DFT results

Formula  Space group  Case  Theory  Remark  Result  experiment
GaLi3N2  Ia-3, no. 206  (110)-plane biaxial strain: -1%  DD-RSH-CAM+SOC  -  computed min. direct gap 4.537 eV  unstrained GaLi3N2 (Li3AlN2 type, Ia-3): optical gap = 4.15 eV (298 K, optical absorbance and photoacoustic)
AlI2Br  C2/m, no. 12  -  HSE06+D3  -  computed min. direct gap 4.458 eV  -
beta-GaS  P63/mmc, no. 194  uniaxially strained by +1.5% along [11-20], zero transverse strain  r²SCAN0  -  computed min. direct gap 3.577 eV  unstrained GaS (hexagonal, P63/mmc): smallest direct gap = 3.05 eV
PbRaCl6  R-3, no. 148  constrained to the RaSnCl6 lattice  HSE06  -  computed min. direct gap 2.802 eV; hole conductivity effective mass (directional harmonic mean) 1.737 mₑ  -
AuCl3  P21/c  -  HSE06+D3(BJ)  -  computed min. direct gap 2.533 eV; median optical transition energy E_med 6.006 eV  -
V3PO7  R3m, no. 160  120° spin structure  HSE06  -  computed min. direct gap 3.422 eV; highest spin magnetic moment among all atomic sites 1.825 μ_B; energy relative to the ferromagnetically initialized solution 14.27 meV per V atom  -
C18H22Al2O4Se2  P-1, no. 2  pressure: 3 GPa  DD-r²SCANH  -  computed min. direct gap 6.046 eV  -
Cd2TeSO8  P-4m2, no. 115  pressure: 0.5 GPa  DD-PBE0  doubtful: the cell may not be fully relaxed  computed min. direct gap 6.742 eV  -
Sc2Sr2O5  P4/mmm, no. 123  uniaxial strain ε = -1% along [100]  LDA  -  computed min. direct gap 1.972 eV  -
ordered In0.4Al0.6P  R3m, no. 160  constrained to the Ga2Al3P5 lattice  PBEsol  -  computed min. direct gap 2.073 eV  -
Hf3Si5C8  P3m1, no. 156  -  HSEsol  -  computed min. direct gap 1.871 eV  -
C6H8As2  P21/c, no. 14  pressure: 8 GPa  r2SCAN  -  computed min. direct gap 0.947 eV  -
Ta2YLaO8  C2, no. 5  (001)-plane biaxial strain: +1%  r2SCAN  -  computed min. direct gap 4.768 eV  -
GaAlK2S4  C2, no. 5  -  DD-r²SCANH  -  computed min. direct gap 5.590 eV  -
ZnSnSSe  P3m1, no. 156  (0001)-plane biaxial strain: +3%  GW (G₀W₀@PBEsol)  -  computed min. direct gap 1.024 eV  -
C6Br4O6Ru2  C2/m, no. 12  -  LDA  -  computed min. direct gap 2.134 eV  -